Calculated properties

| formula | system | method | Al-F distance (bond that the reaction forms) [Å] | Al-F Mayer bond order (bond that the reaction forms) |
|---|---|---|---|---|
| complex of RuClF4 with Al(CH3)2F formed when RuF5 and Al(CH3)2Cl exchange ligands in the gas phase | quartet | ωB97X-D3(BJ) | 1.69 | 0.89 |
| the transition state of the gas-phase ligand exchange ReF6 + AlH(CH3)2 → ReHF5 + Al(CH3)2F | doublet path, step 1 of 2 | ωB97X-D3(BJ) | 2.04 | 0.27 |